Calculated properties

Within DFT-LDA, GaMnMoC [P-3m1] is found to have an electronic DOS in a window of about ±0.2 eV centered on the Fermi energy of 0.419 states/eV per atom, a spin polarisation in the vicinity of the Fermi level of -38.74 % and a largest local magnetic moment (spin contribution) of 2.413 Bohr magnetons.
A (1 0 1) slab of Ni2Mn3 [P4/mmm] (film 10.8 angstroms in thickness) was studied in GGA-PBEsol (remark: doubtful), where its electronic DOS in a window of about ±0.2 eV centered on the Fermi energy equals 0.884 states/eV per atom, its spin polarisation in the vicinity of the Fermi level equals -19.00 % and its largest local magnetic moment (spin contribution) equals 3.885 Bohr magnetons.
Al4InCo5 [P4/mmm] was studied in GGA-PBEsol, where its electronic DOS in a window of about ±0.2 eV centered on the Fermi energy equals 0.440 states/eV per atom, its modulus of rigidity (Hill average) equals 111.1 GPa, its Young's modulus (Voigt–Reuss–Hill average) equals 277.2 GPa, its elastic stiffness c11 equals 311.6 GPa, its elastic stiffness c12 equals 110.1 GPa and its elastic stiffness c13 equals 132.2 GPa.
Within HSE06 hybrid DFT, YCu2Ga2 [P4/nmm] is found to have an electronic DOS in a window of about ±0.2 eV centered on the Fermi energy of 0.392 states/eV per atom.
The (0001) surface of IrZn2Ge [P63/mmc] (12.3 Å film) was studied in HISS, where its electronic DOS in a window of about ±0.2 eV centered on the Fermi energy equals 0.156 states/eV per atom.
Within HSE06 hybrid DFT, AlAuHf [P-6m2] is found to have an electronic DOS in a window of about ±0.2 eV centered on the Fermi energy of 0.337 states/eV per atom and an average vF of 7.145 10⁵ m/s.
RhLaAsF [P4/nmm] was studied in OFR2, where its electronic DOS in a window of about ±0.2 eV centered on the Fermi energy equals 0.468 states/eV per atom.
Within DFT-LDA, a (10-10) slab of V3Ag2S6Te [P-62m] (film 9.4 angstroms in thickness) is found to have an electronic DOS in a window of about ±0.2 eV centered on the Fermi energy of 0.441 states/eV per atom.
A (1 1 0) slab of La2AsTe [P4/mmm] (film 12.5 angstroms in thickness) was studied in GGA-PBEsol (remark: doubtful), where its electronic DOS in a window of about ±0.2 eV centered on the Fermi energy equals 0.381 states/eV per atom.
The (001) surface of V11Mo [Immm] (12.6 Å film) was studied in GGA-PBEsol, where its electronic DOS in a window of about ±0.2 eV centered on the Fermi energy equals 1.542 states/eV per atom.
Within r2SCAN+SOC, Sr3Mg2Au3Sn [Amm2] (remark: doubtful) is found to have an electronic DOS in a window of about ±0.2 eV centered on the Fermi energy of 0.546 states/eV per atom.
Co3Pt3Ni2 [Immm] was studied in GGA-PBEsol, where its electronic DOS in a window of about ±0.2 eV centered on the Fermi energy equals 1.210 states/eV per atom, its spin polarisation in the vicinity of the Fermi level equals -69.06 %, its modulus of rigidity (Hill average) equals 112.2 GPa, its Young's modulus (Voigt–Reuss–Hill average) equals 292.1 GPa, its largest local magnetic moment (spin contribution) equals 1.863 Bohr magnetons and its Voigt-Reuss-Hill Poisson ratio ν_VRH equals 0.302.